## S diffusion along the coincidence interface of Ir(111) with N-terminated wurtzite AlN(000-1), near-coincidence 4:3 cell, rotated through 30°, AlN layer under 1% and 1% in-plane strain
RPBE results
remark: the same calculation in r2SCAN missed its lab check; an idealized interface
energy penalty for substitutional occupancy by S relative to its most stable state there: 0.28 eV
energy of the S interstitial/interstitialcy relative to the lowest-energy S configuration there: 0.00 eV

## migration of S along a Σ3 [1-10](112) symmetric tilt grain boundary in fcc-Ir
RPBE results
remark: the same calculation in r2SCAN missed its lab check
energy penalty for substitutional occupancy by S relative to its most stable state there: 0.00 eV
relative stability of the S_Ir–V_Ir pair (energy above the most stable S state there): 0.66 eV
energy of the S interstitial/interstitialcy relative to the lowest-energy S configuration there: 0.68 eV